Calculated properties

We ran PBEsol on hexagonal AcCl$_{3}$ [P6$_{3}$/m] and found that its minimum optical phonon frequency ω$_{min}$ at the Γ point (imaginary modes negative) is 64.85 1/cm, its mean electronic dielectric constant ε$_{∞}$ is 3.528, its orientationally averaged refractive index in the long-wavelength limit is 1.878 and its signed birefringence (n$_{ε}$ − n$_{ω}$) is 0.075.